Computed values

formula; symmetry; system; functional; remark; result
pyrochlore lanthanum stannate; -; -; DFT (r2SCAN); -; "high-frequency relative permittivity 4.19; wavenumber of the lowest optical phonon at the Γ point 68 1/cm; maximum phonon frequency ω_max at Γ (with NAC) 686 1/cm; average polar-mode frequency ⟨ω⟩ 186 1/cm"
ordered Hg0.8Cd0.2Se; I-4m2; -; r²SCAN+rVV10; -; magnetic moment 0.00 μB/atom
FeP2; Pnnm; temperature: 300, grain: 50; Boltzmann equation in PET-OMat (on a structure that the potential relaxed and DFT didn't); -; "phonon mean free path at 50% cumulative lattice thermal conductivity at room temperature (BTE, machine-learning potential) 59.6 nm; average lattice thermal conductivity at room temperature for a grain size of 50 nm (BTE, machine-learning potential) 29.4 W/(m·K)"
LiCoP; P4/nmm; -; DFT (r2SCAN); the magnetic order is undecided; "maximum magnetic moment on an individual atom 0.45 Bohr magnetons; magnetic polarization J 0.13 T; modulus of the electron spin polarization P(E_F) 45 %; energy gain of the FM state over the most stable alternative spin configuration 0.0 meV per magnetic atom"
Pt2HgTe; P-6m2; -; r²SCAN+rVV10; -; heat of formation -0.13 eV per atom
Na3BN2; Immm; -; r²SCAN, of the electrons alone, at long wavelengths; -; "RI 1.784; birefringence Δn 0.150"
ScIn(BO3)2; R-3; -; DD-r²SCANH with spin-orbit coupling; -; excess of the smallest direct bandgap over the fundamental bandgap at the DD-r2SCANH level 0.31 eV
CaGa3; Pm-3m; compare: mixture; PBE against the same mixture; -; E(compound) − E(competing-phase mixture) in DFT-PBE 113 meV per atom
K2Hg3Sn2F12; C2/m; -; DFT (r2SCAN); -; "high-frequency relative permittivity 2.97; wavenumber of the lowest optical phonon at the Γ point 17 1/cm; maximum phonon frequency ω_max at Γ (with NAC) 602 1/cm"
CdGeO3 perovskite; Pnma; -; r²SCAN, with polar phonons by Feynman's polaron; -; "Fröhlich polaron mass for electrons 0.276 mₑ; hole large-polaron effective mass 3.602 mₑ"
cubic Laves phase HoAl2; -; -; phonons alone in r²SCAN, at 300 K; -; electronic mean free path ℓ at room temperature calculated with r²SCAN 6.3 nm
CaThAs2; R-3m; -; hybrid DFT (HSE06); -; heat of formation -1.53 eV per atom
rhombohedral barium cyanamide; -; -; hybrid DFT (HSE06); -; calculated smallest direct gap 3.28 eV
Ta2AlC MAX phase; -; wavelength: 633, thickness: 10; r²SCAN+rVV10; -; "chroma C* 5; flat-surface solar absorptance 47 %; visible light transmittance of a 10 nm thick film 30 %; width of the photon-energy range with indefinite permittivity 0.00 eV"
MgBe2P2; P-3m1; -; DFT (r2SCAN); -; heat of formation -0.58 eV per atom
OsSb2; Pnnm; temperature: 300; Boltzmann equation in PET-MAD, on a structure that the potential relaxed and DFT didn't; -; "κ_C/(κ_P + κ_C) at room temperature (phonon BTE, ML potential) 0.0 %; four-phonon scattering fraction for heat-carrying phonons at room temperature (BTE, MLIP) 8 %; phonon mean free path at 50% cumulative lattice thermal conductivity at room temperature (BTE, machine-learning potential) 69.1 nm"